{"compound": "hexagonal Pd5Zn", "space_group": "No. 189", "system": "neutral missing Zn atom, 36 atoms/cell", "method": "DFT (PBEsol)", "density of states within about 0.4 eV of the Fermi level [states/eV per atom]": 1.358}
{"compound": "orthorhombic La4Pt2Pd6Al7Ni", "space_group": "No. 38", "system": "intermediate pair configuration", "method": "HISS", "density of states within about 0.4 eV of the Fermi level [states/eV per atom]": 0.540}
{"compound": "monoclinic FePd3Ni2", "space_group": "No. 10", "method": "DFT (PBEsol)", "remark": "doubtful: it relaxed to a cell whose proportions differ from the given one's by over 8%", "density of states within about 0.4 eV of the Fermi level [states/eV per atom]": 1.037, "spin polarisation near the Fermi level [%]": -53.18, "shear modulus (Hill average) [GPa]": 88.50, "Young's modulus (Hill average) [GPa]": 232.3, "largest spin moment on one atom [μB]": 3.163, "Poisson's ratio (Hill average)": 0.312}
{"compound": "cubic GdNi4In", "space_group": "No. 216", "method": "r2SCAN-L", "density of states within about 0.4 eV of the Fermi level [states/eV per atom]": 0.754, "spin polarisation near the Fermi level [%]": 0.26, "largest spin moment on one atom [μB]": 6.734}